According to LAK on r2SCAN geometries, an O atom (bonded to 1 In and 3 Zn; 3.38 Å from the defect) at an O vacancy holding one H (charge +1; as H on metal; the missing O was bonded to 3 In; nearest metals In at 1.9 Å, In at 2.1 Å, In at 2.1 Å, Zn at 3.2 Å and Zn at 3.4 Å) in low-density a-InGaZnO4 (ρ = 4.75 g/cm³) (remark: such values missed their lab check; a learned potential made the glass) has a quadrupole coupling C_Q of ¹⁷O of -0.99 MHz.